Simulation summary

Q: What does PBEsol ΔSCF on r2SCAN geometries give for a Hf atom (bonded to 5 O at 1.94 to 2.27 Å and 1 F at 2.20 Å; bonded to the added F; 3.0 Å into the monoclinic HfO2(010) from the electrode's outer plane) at F on O's site (2.0 Å into the monoclinic HfO2(010) from the electrode's outer plane) in a stack of TiN(001)/monoclinic HfO2(010)/TiN(001) capacitor with excess oxygen (3.7 atoms/nm²) (remark: atoms' shifts narrowly missed their lab check; one small model of the interface; a final state screened by an electron from the metal, up to 1 eV under the poorly screened one; the shift's zero is unsure by a few tenths of an eV; the frozen core made Hf's shifts 21% too large in test molecules)?
A: The core-level Hf 4f binding-energy shift (relative to the mean line 3 to 5.5 Å from the metal in the monoclinic HfO2(010) without the defect) is 0.00 eV, the initial-state part of the Hf 4f shift (relative to the mean line 3 to 5.5 Å from the metal in the monoclinic HfO2(010) without the defect) is 0.15 eV and the final-state (screening) part of the Hf 4f shift (relative to the mean line 3 to 5.5 Å from the metal in the monoclinic HfO2(010) without the defect) is -0.15 eV.

Q: What does HSE06 ΔSCF on r2SCAN geometries give for N_i in ordered Hf0.5Zr0.5O2 (Pc, No. 7) (polar orthorhombic phase, Hf and Zr in alternate (001) planes, charge -1, on the O site with 2 Zr at 2.04 to 2.16 Å and 1 Hf at 2.13 Å, atom: Hf with 7 O at 2.04 to 2.87 Å and 1 N at 2.15 Å, 2.2 Å from the defect) (remark: such values missed their lab check, which had only other elements; the frozen core may make Hf's shifts 10 to 20% too large)?
A: The core-level Hf 4f binding-energy shift (relative to the perfect crystal) is -0.40 eV.

Task: estimate the r2SCAN ΔSCF result for Al_Si in hafnon (HfSiO4) (charge -1, atom: Hf with 8 O at 2.13 to 2.29 Å, 3.0 Å from the defect) (remark: such values missed their lab check, which had only other elements; the frozen core may make Hf's shifts 10 to 20% too large).
Answer: core-level Hf 4f binding-energy shift (relative to the perfect crystal) -0.52 eV, initial-state part of the Hf 4f shift (relative to the perfect crystal) -0.52 eV and final-state (screening) part of the Hf 4f shift (relative to the perfect crystal) 0.00 eV

Task: estimate the HSE06 ΔSCF result for a Hf atom (bonded to 7 O at 2.06 to 2.46 Å; 2.0 Å from the defect's centre; 1.4 Å into the orthorhombic Hf0.5Zr0.5O2 from the interface) at an O vacancy (charge +2; 0.3 Å into the orthorhombic Hf0.5Zr0.5O2 from the interface) in a stack of orthorhombic Hf0.5Zr0.5O2(100) slab supported on non-crystalline SiO2 (remark: atoms' shifts narrowly missed their lab check; one small model of the interface; the alloy is an ordered stand-in; includes a wider rearrangement of the stack; atoms move off their sites; the defect has rebonded away from its first site; the frozen core made Hf's shifts 21% too large in test molecules).
Answer: core-level Hf 4f binding-energy shift (relative to the mean line inside the orthorhombic Hf0.5Zr0.5O2 without the defect) 0.88 eV

Task: estimate the HSE06 ΔSCF result for a Hf atom (bonded to 6 O at 2.04 to 2.24 Å and 1 Hf at 3.73 Å; 2.1 Å from the defect's centre; 6.0 Å into the amorphous HfO2 from the interface) at an O vacancy (charge 0; 4.4 Å into the amorphous HfO2 from the interface) in a stack of amorphous HfO2 on amorphous In3GaZn2O8 (remark: atoms' shifts narrowly missed their lab check; one small model of the interface; the frozen core made Hf's shifts 21% too large in test molecules).
Answer: core-level Hf 4f binding-energy shift (relative to the same atom without the defect) -0.56 eV

Q: What does r2SCAN ΔSCF give for N_i in m-HfO2 (charge +1, atom: Hf with 7 O at 2.05 to 2.30 Å and 1 N at 2.45 Å, 2.4 Å from the defect) (remark: such values missed their lab check, which had only other elements; the frozen core may make Hf's shifts 10 to 20% too large)?
A: The core-level Hf 4f binding-energy shift (relative to the perfect crystal) is 0.12 eV, the initial-state part of the Hf 4f shift (relative to the perfect crystal) is 0.19 eV and the final-state (screening) part of the Hf 4f shift (relative to the perfect crystal) is -0.07 eV.

Task: estimate the HSE06 ΔSCF result for a Hf atom (bonded to 6 O at 1.98 to 2.65 Å and 1 Al at 2.90 Å; 1.8 Å from the defect's centre; 0.3 Å into the amorphous HfO2 from the interface) at an O vacancy (charge 0; 0.5 Å into the amorphous Al2O3 from the interface) in a stack of amorphous HfO2 on amorphous Al2O3 (remark: atoms' shifts narrowly missed their lab check; one small model of the interface; the frozen core made Hf's shifts 21% too large in test molecules).
Answer: core-level Hf 4f binding-energy shift (relative to the same atom without the defect) -0.63 eV

Task: estimate the r2SCAN ΔSCF on HSE06 geometries result for a Hf atom (bonded to 5 O at 1.93 to 2.25 Å; 2.4 Å from the defect's centre; 0.5 Å into the amorphous HfO2 from the interface) at an O vacancy with added 2 H (charge +4; 1.2 Å into the amorphous InGaZn4O7 from the interface) in a stack of amorphous HfO2 on amorphous InGaZn4O7 (remark: atoms' shifts narrowly missed their lab check; one small model of the interface; includes a wider rearrangement of the stack; the passivant doesn't stay bonded at the defect; the frozen core made Hf's shifts 21% too large in test molecules).
Answer: core-level Hf 4f binding-energy shift (relative to the same atom without the defect) 0.72 eV

Task: estimate the r2SCAN ΔSCF on HSE06 geometries result for a Hf atom (bonded to 6 O at 1.97 to 2.26 Å; bonded to the added O; 0.3 Å into the amorphous SiO2 from the SiO2/HfO2 interface nearest the channel's lower face) at interstitial O (charge -2; 0.8 Å into the amorphous HfO2 from the SiO2/HfO2 interface nearest the channel's lower face) in a stack of HfO2/SiO2/Si(110) (remark: atoms' shifts narrowly missed their lab check; one small model of the interface; includes a wider rearrangement of the stack; without the defect, a final state kept from drawing electrons into an empty level; a final state kept from drawing electrons into an empty level; the frozen core made Hf's shifts 21% too large in test molecules).
Answer: core-level Hf 4f binding-energy shift (relative to the same atom without the defect) -0.75 eV

Task: estimate the HSE06 ΔSCF result for a Hf atom (bonded to 5 O at 2.00 to 2.11 Å and 1 H at 2.13 Å; 1.9 Å into the amorphous HfO2 from the interface) in a stack of HfO2 on In-terminated InAs(001) (remark: atoms' shifts narrowly missed their lab check; one small model of the interface; the frozen core made Hf's shifts 21% too large in test molecules).
Answer: core-level Hf 4f binding-energy shift (relative to the mean line inside the amorphous HfO2) -0.46 eV